DFT results

crystal, space group, method, result
SnPd₄Sc₅, #123, DFT (r2SCAN), bulk resistivity times mean free path along the axis where the product is largest 22.5 ×10⁻¹⁶ Ω m²
Mo₂TaHf, #123, DFT (r2SCAN), bulk resistivity times mean free path along the axis where the product is largest 5.85 ×10⁻¹⁶ Ω m²
YNi2Ga3, Cmcm, DFT (r2SCAN), bulk resistivity times mean free path along the axis where the product is largest 20.8 ×10⁻¹⁶ Ω m²
BiFeYLa₂, #123, r2SCAN+rVV10, bulk resistivity times mean free path along the axis where the product is largest 18.6 ×10⁻¹⁶ Ω m²
GdMgPt, P-62m, DFT (r2SCAN), bulk resistivity times mean free path along the axis where the product is largest 30.4 ×10⁻¹⁶ Ω m²; current spin polarization 22 %
AuAgMg₃, #12, DFT (r2SCAN), bulk resistivity times mean free path along the axis where the product is largest 12.3 ×10⁻¹⁶ Ω m²
Hf₅N₄, #87, DFT (r2SCAN), bulk resistivity times mean free path along the axis where the product is largest 23.8 ×10⁻¹⁶ Ω m²
SnAu₁₁La, #12, DFT (r2SCAN), bulk resistivity times mean free path along the axis where the product is largest 23.6 ×10⁻¹⁶ Ω m²
Zn₃Au₂Ba₃, #63, DFT (r2SCAN), bulk resistivity times mean free path along the axis where the product is largest 41.8 ×10⁻¹⁶ Ω m²
Sn₆MgLa, #123, DFT (r2SCAN), bulk resistivity times mean free path along the axis where the product is largest 17.9 ×10⁻¹⁶ Ω m²
Al₃CoZr₂, #166, DFT (r2SCAN), bulk resistivity times mean free path along the axis where the product is largest 27.9 ×10⁻¹⁶ Ω m²
Ag₂RhSr₂, #12, DFT (r2SCAN), bulk resistivity times mean free path along the axis where the product is largest 40.3 ×10⁻¹⁶ Ω m²
CuZr₂As, #38, DFT (r2SCAN), bulk resistivity times mean free path along the axis where the product is largest 22.8 ×10⁻¹⁶ Ω m²
GaPd₂Mg, #63, DFT (r2SCAN), bulk resistivity times mean free path along the axis where the product is largest 9.66 ×10⁻¹⁶ Ω m²
Sn₆SbTe₃Se₂, #12, r2SCAN+rVV10, bulk resistivity times mean free path along the axis where the product is largest 31.7 ×10⁻¹⁶ Ω m²
IrRh₂MnO₈, #65, r2SCAN+U, bulk resistivity times mean free path along the axis where the product is largest 36.4 ×10⁻¹⁶ Ω m²; current spin polarization 18 %
Zn2In2Sn, P4/mbm, DFT (r2SCAN), bulk resistivity times mean free path along the axis where the product is largest 9.89 ×10⁻¹⁶ Ω m²
Ga₅CoGd, #123, DFT (r2SCAN), bulk resistivity times mean free path along the axis where the product is largest 28.6 ×10⁻¹⁶ Ω m²
Y₅Si₄, #14, DFT (r2SCAN), bulk resistivity times mean free path along the axis where the product is largest 51.1 ×10⁻¹⁶ Ω m²; current spin polarization 48 %
CoScSb, #189, DFT (r2SCAN), bulk resistivity times mean free path along the axis where the product is largest 89.1 ×10⁻¹⁶ Ω m²
Sn₅GaIn₆, #71, DFT (r2SCAN), bulk resistivity times mean free path along the axis where the product is largest 15.7 ×10⁻¹⁶ Ω m²
Pd₂LaCaGe₄, #38, DFT (r2SCAN), bulk resistivity times mean free path along the axis where the product is largest 41.5 ×10⁻¹⁶ Ω m²
Cu2SnO3, Imm2, DFT (r2SCAN), bulk resistivity times mean free path along the axis where the product is largest 154 ×10⁻¹⁶ Ω m²
YLa₄Se₅, #87, r2SCAN+rVV10, bulk resistivity times mean free path along the axis where the product is largest 15.3 ×10⁻¹⁶ Ω m²